Computed values

When a (10-10)-oriented NiWP2 surface in P63/mmc, no. 194 (5.7 Å film) is calculated with r²SCAN+rVV10, the E_surf is 2.2 J m⁻².

When a (1 1 0)-oriented Sr3Au2Sn surface in P4/mmm, no. 123 (10.7 Å film) is calculated with PET-OMat-S (machine-learned potential), the E_surf is 0.4 J m⁻².

We ran r²SCAN+D3(BJ)-ATM on a (10-10)-oriented Cu5In surface in P-62m, no. 189 (4.0 Å film) and found that its E_surf is 1.9 J m⁻².

When the (010) surface of YSc5P6 in C2/m (16.9 Å film) is calculated with N12 (remark: doubtful: it includes the strain energy of another functional's geometry), the E_surf is 1.6 J m⁻².

When a (11-20)-oriented CaLaRh4In2 surface in P-6m2, no. 187 (9.1 Å film) is calculated with DFT-HSE06 (remark: doubtful: it includes the strain energy of another functional's geometry), the E_surf is 1.1 J m⁻².

When a (1 1 0)-oriented Hf5Fe4Pd surface in P4/mmm, no. 123 (8.7 Å film) is calculated with DFT-r2SCAN (remark: doubtful: it includes the strain energy of another functional's geometry), the E_surf is 2.3 J m⁻².

We ran r²SCAN+SOC on a (1 0 0)-oriented neptunium surface in P4/nmm, no. 129 (4.6 Å film) (remark: doubtful: it includes the strain energy of another functional's geometry) and found that its E_surf is 1.9 J m⁻².

We ran DFT-HSE06 on a (11-20)-oriented CsMgTlCl6 surface in P312, no. 149 (13.3 Å film) and found that its E_surf is 0.1 J m⁻².

When the (001) surface of Mg2C3 in Pnnm (3.7 Å film) is calculated with HISS (remark: doubtful: it includes the strain energy of another functional's geometry), the E_surf is 1.0 J m⁻².

When a (11-20)-oriented KIrS2 surface in R3m, no. 160 (9.2 Å film) is calculated with r²SCAN+SOC (remark: doubtful: it includes the strain energy of another functional's geometry), the E_surf is 0.9 J m⁻².

We ran r²SCAN+SOC on a (0 0 1)-oriented ZrTi2V2N5 surface in I4/mmm, no. 139 (10.6 Å film) (remark: doubtful: it includes the strain energy of another functional's geometry) and found that its E_surf is 1.3 J m⁻².

When a (10-10)-oriented IrRh2CoAl4 surface in R-3m, no. 166 (4.8 Å film) is calculated with r²SCAN+rVV10 (remark: doubtful: it includes the strain energy of another functional's geometry), the E_surf is 2.6 J m⁻².

We ran DFT-r2SCAN on a (1 0 0)-oriented Fe7Co surface in I4/mmm, no. 139 (5.9 Å film) and found that its E_surf is 2.6 J m⁻².

When a (1 0 0)-oriented CdZn2O3 surface in I-4m2, no. 119 (9.9 Å film) is calculated with DFT-r2SCAN, the E_surf is 1.0 J m⁻².

When the (11-20) surface of Ta2MoN3 in P-6m2 (8.7 Å film) is calculated with HISS (remark: doubtful: it includes the strain energy of another functional's geometry), the E_surf is 2.9 J m⁻².

When the (101) surface of Zr3Fe2Rh in P4/mmm (12.0 Å film) is calculated with vdW-DF-cx (remark: doubtful: it includes the strain energy of another functional's geometry), the E_surf is 2.7 J m⁻².

When a (1 0 0)-oriented YPd2Zn4 surface in P42/mnm, no. 136 (3.7 Å film) is calculated with DFT-PBEsol, the E_surf is 1.5 J m⁻².

When the (100) surface of Y3Pt in Pnma (3.5 Å film) is calculated with MACE-MPA-0 (machine-learned potential), the E_surf is 1.1 J m⁻².

We ran MS0 on the (11-20) surface of SrAgCu2 in R3m (8.6 Å film) (remark: doubtful: it includes the strain energy of another functional's geometry) and found that its E_surf is 0.9 J m⁻².

When a (11-20)-oriented CaCu2Al surface in R3m, no. 160 (10.4 Å film) is calculated with DFT-HSE06 (remark: doubtful: it includes the strain energy of another functional's geometry), the E_surf is 1.1 J m⁻².

When a (1 1 0)-oriented Nb5Mo surface in P4/mmm, no. 123 (9.2 Å film) is calculated with DFT-PBEsol, the E_surf is 2.5 J m⁻².

When a (1 0 1)-oriented PdAgSn4 surface in P4/mmm, no. 123 (7.6 Å film) is calculated with DFT-r2SCAN, the E_surf is 0.5 J m⁻².

When a (1 1 0)-oriented YAg2Al surface in Fm-3m, no. 225 (7.1 Å film) is calculated with DFT-r2SCAN, the E_surf is 1.2 J m⁻².

We ran DFT-r2SCAN on a (0001)-oriented V2WMo2 surface in R-3m, no. 166 (13.3 Å film) and found that its E_surf is 3.3 J m⁻².

We ran rev-vdW-DF2 on a (0 0 1)-oriented Pt2Pd2Sn surface in C2/m, no. 12 (13.3 Å film) (remark: doubtful: it includes the strain energy of another functional's geometry) and found that its E_surf is 2.0 J m⁻².

We ran DFT (LDA) on the (110) surface of Sc3Ni2Ga in P4/mmm (4.5 Å film) (remark: doubtful: it includes the strain energy of another functional's geometry) and found that its E_surf is 1.5 J m⁻².

We ran DFT-r2SCAN on a (1 0 1)-oriented Hf4NiSi surface in P4/mcc, no. 124 (6.0 Å film) and found that its E_surf is 2.1 J m⁻².

We ran r²SCAN+D3(BJ) on a (1 0 0)-oriented β-TiCu3 surface (6.4 Å film) and found that its E_surf is 2.5 J m⁻².

When a (1 1 0)-oriented RhPt5 surface in P4/mmm, no. 123 (5.8 Å film) is calculated with PET-MAD-S 1.6 (machine-learned potential), the E_surf is 2.1 J m⁻².

We ran SCAN on the (110) surface of In2SnSe in I-42d (9.0 Å film) (remark: doubtful: it includes the strain energy of another functional's geometry) and found that its E_surf is 0.4 J m⁻².

We ran DFT-r2SCAN on a (0 0 1)-oriented Au2Cu surface in I4/mmm, no. 139 (21.9 Å film) and found that its E_surf is 0.8 J m⁻².

When a (1 0 0)-oriented HfGeTe surface in P4/nmm, no. 129 (3.8 Å film) is calculated with DFT-HSE06 (remark: doubtful: it includes the strain energy of another functional's geometry), the E_surf is 0.8 J m⁻².